compound, method, remark, result
dissociation step *CH2CH → *CH2 + *CH on the (10-11) facet of Ru, RPBE//rev-vdW-DF2, -, transition-state energy relative to the adsorbed reactant 0.81 eV
elementary step Co(PF3)3* → Co(PF3)2* + PF3* on CoAl(110) with mixed Al/Co termination, optB88-vdW//rev-vdW-DF2, "the same calculation in rev-vdW-DF2 missed its lab check; the program warned about an electronic state; the barrier may be far too high, as the path may not begin at the reactant's lowest pose; only an estimate, as no saddle converged", transition-state energy relative to the adsorbed reactant 0.38 eV
reaction Ti(CH3)(Cp)* → Ti(CH3)* + (Cp)* on Si-terminated C54-TiSi2(111), r2SCAN+rVV10//rev-vdW-DF2, the same calculation in rev-vdW-DF2 missed its lab check, transition-state energy relative to the adsorbed reactant 1.55 eV
the reaction CH3CH2CHC* → CH3CHCHC* + H* on Co/Si-terminated CoSi(100), rev-vdW-DF2, this method missed its lab check, transition-state energy relative to the adsorbed reactant 0.52 eV
the reaction MoHCp2* → MoCp2* + H* on Mo(321), r2SCAN+rVV10//rev-vdW-DF2, the same calculation in rev-vdW-DF2 missed its lab check, transition-state energy relative to the adsorbed reactant 0.05 eV
*AlH2I → *AlH2 + *I on Al3Ti(110) (Al-terminated), r2SCAN+rVV10//rev-vdW-DF2, the same calculation in rev-vdW-DF2 missed its lab check, "transition-state energy relative to the adsorbed reactant 0.25 eV; apparent activation barrier, referenced to the gas-phase reactant -2.04 eV"
surface reaction CH3C_ads → CH3_ads + C_ads over Ir(111), r2SCAN+rVV10//rev-vdW-DF2, the same calculation in rev-vdW-DF2 missed its lab check, transition-state energy relative to the adsorbed reactant 1.77 eV
*CH3CC → *CH2CC + *H on TaSi2(10-12) (Si-terminated), RPBE//rev-vdW-DF2, -, transition-state energy relative to the adsorbed reactant 1.53 eV